Computed values

Compound  Case  Method  Result
gaseous TaOCl2  name: dichlorooxotantalum  ωB97M-V//ωB97X-D3(BJ)  proportion of Ta 5d character in the extra electron's orbital in the optimised anion structure 60 %; proportion of Ta 6s character in the extra electron's orbital in the optimised anion structure 37 %; rms radius of the anion orbital holding the extra electron after geometry relaxation 1.7 angstrom
gaseous Ta(NH2)5  name: pentaamidotantalum  ωB97M-V//ωB97X-D3(BJ)  proportion of Ta 5d character in the extra electron's orbital in the optimised anion structure 81 %; proportion of H 1s character in the extra electron's orbital in the optimised anion structure 14 %; fraction of the relaxed anion's excess-electron orbital outside the occupied free-atom shells 5 %; rms radius of the anion orbital holding the extra electron after geometry relaxation 1.6 angstrom
gaseous TaO(OMe)  name: methoxooxotantalum  ωB97M-V//ωB97X-D3(BJ)  proportion of Ta 5d character in the extra electron's orbital in the optimised anion structure 78 %; proportion of Ta 6s character in the extra electron's orbital in the optimised anion structure 10 %; proportion of O 2p character in the extra electron's orbital in the optimised anion structure 5 %; fraction of the relaxed anion's excess-electron orbital outside the occupied free-atom shells 7 %; rms radius of the anion orbital holding the extra electron after geometry relaxation 1.6 angstrom
gaseous TaClBr3  name: tribromochlorotantalum  ωB97M-V//ωB97X-D3(BJ)  proportion of Ta 5d character in the extra electron's orbital in the optimised anion structure 70 %; proportion of Br 4p character in the extra electron's orbital in the optimised anion structure 18 %; proportion of Cl 3p character in the extra electron's orbital in the optimised anion structure 5 %; fraction of the relaxed anion's excess-electron orbital outside the occupied free-atom shells 6 %; rms radius of the anion orbital holding the extra electron after geometry relaxation 1.8 angstrom
gaseous TaHF2  name: difluorohydridotantalum  ωB97M-V//ωB97X-D3(BJ)  proportion of Ta 5d character in the extra electron's orbital in the optimised anion structure 48 %; proportion of Ta 6s character in the extra electron's orbital in the optimised anion structure 44 %; fraction of the relaxed anion's excess-electron orbital outside the occupied free-atom shells 6 %; rms radius of the anion orbital holding the extra electron after geometry relaxation 2.1 angstrom